Calculated properties

crystal & system & functional & remark & calculated band gap (counting any defect levels) [eV] \\
\hline
Er-doped polar orthorhombic HfO2 (Pca2₁) with Er on 6.25% of cation sites and charge-compensating vacancies on 1.56% of O sites & 0 GPa, Hf30Er2O63 quasirandom supercell, single configuration & LDA & not checked against measurements; 4f levels left out & 3.37 \\